Calculated properties

- amorphous In-Ga-Zn-O (In:Ga:Zn = 1:1:2), O atom (bonded to 1 Ga and 2 Zn; 3.08 Å from the defect) at an O vacancy holding two H (charge +2; as one H on metal and a hydroxyl; the missing O was bonded to 1 In, 1 Ga and 2 Zn; nearest metals In at 2.0 Å, Zn at 2.2 Å, Zn at 2.4 Å, Ga at 2.6 Å and Zn at 3.5 Å): LAK on r2SCAN geometries (remark: such values missed their lab check; a learned potential made the glass; includes a lasting rearrangement of the glass) NQCC C_Q for ¹⁷O 4.61 MHz
- diamond cubic Si [Fd-3m], B on Si's site next to Ge on Si's site, charge -1, C3v symmetry: PBEsol at r2SCAN's lattice B–Si separation averaged over 3 neighbours of the defect's boron atom (64-site supercell, single-k-point sampling) 2.072 Å
- wurtzite Al0.67Sc0.33N with Y on 8.33% of the cation sites, (0001) film at +3% biaxial strain, one quasi-random Al28Sc16Y4N48 cell: r2SCAN+rVV10 (remark: this method missed its lab check) high-frequency dielectric constant perpendicular to the c axis 5.28, ε∞ (E ∥ c) 5.58
- unsupported 6-cation-layer Hf0.5Zr0.5O2 (101) slab cleaved from the tetragonal P42/nmc phase, indexed on a 3.6 × 3.6 × 5.2 Å cell, Hf and Zr in alternate planes, bare, doped with 1 Si for Hf per 45 Å² cell, dopants in the middle layers: r2SCAN+rVV10 (remark: not checked against measurements) average effective coordination number (ECN) of silicon atoms 4.0, average bond length around silicon 1.687 Å, mean Bader charge qB of silicon 3.20 e, average change in host bond vectors far from the dopant sites 0.11 Å
- Ti + Lu system (two neutral atoms in free space), lowest electronic state found, relative to the separate atoms: scalar-relativistic PBE0 (remark: not checked against measurements) E_int at R = 0.7 Å 609.6 eV, E_int at R = 0.8 Å 354.3 eV, E_int at R = 0.9 Å 210.2 eV, E_int at R = 1 Å 128.3 eV, E_int at R = 1.1 Å 80.11 eV, E_int at R = 1.2 Å 50.86 eV
- Ba1 Ge1 Mg1 [P4/nmm], r2SCAN structure: r2SCAN + spin-orbit coupling + Boltzmann transport with a constant mean free path (remark: not checked against measurements; its Fermi surface is small, so slight doping could change this greatly) transverse ordinary magnetoresistance Δρ/ρ0 (three-axis mean, B × mean free path = 100 T·nm) 3.1 %, transverse ordinary magnetoresistance Δρ/ρ0 (three-axis mean, B × mean free path = 1000 T·nm) 110 %, three-axis-averaged longitudinal orbital magnetoresistance at Bλ = 100 T·nm 0.91 %, three-axis-averaged longitudinal orbital magnetoresistance at Bλ = 1000 T·nm 11 %
- methylated a-SiO2 slab modeling SiOCH, bearing 2.8 Si-CH3 groups and 1.4 OH groups per nm², RuO4 adsorbed on a full inhibitor layer of (dimethylamino)trimethylsilane (bound by SiMe3(NMe2) + H* → SiC3H9* + C2H7N; 0.7 per nm²), 1.45 nm² cell: transition-state theory on r2SCAN+rVV10 (remark: not checked against measurements; one patch of a glass that a learned potential made; the slab may have a lower form; with estimated vibrations) activation energy of non-dissociative desorption at 250 °C (Arrhenius) 0.49 eV, log10(ν_des / s⁻¹) for desorption of the intact molecule at 250 °C 15.4, log10(k_des/s⁻¹) for molecular desorption at 150 °C 9.6, log10(k_des/s⁻¹) for molecular desorption at 250 °C 10.7, log10(k_des/s⁻¹) for molecular desorption at 350 °C 11.5
- clean RuAl(110), surface Ru atom (bonded to 6 Al and 4 Ru, and to Cl and Mo of the adsorbate; 0.3 Å above the adsorbate-free surface's top heavy atom) beside intact adsorbed MoO2Cl2, coverage 1.00 per nm²: PBEsol ΔSCF on r2SCAN+rVV10 geometries (remark: its lab check passed, but had no case like this; partly dissociated, with a bond stretched by over 18%; its calibration, in a metal, may not carry over; at best metastable, as a reacted form is lower) Ru 3d5/2 binding energy (referenced to the Fermi level, calibrated to one measured line) 279.17 eV